Within PET-OMat-S (machine-learned potential), the (11-20) facet of SrCd2Sb2 (P-3m1) (7.2 Å thin film) is found to have an E_surf of 0.41 J m⁻². Within HSE06+D3(BJ), a sheet of Sb2Te3 (R-3m) (2 layers) is found to have an ionization energy of 4.86 eV.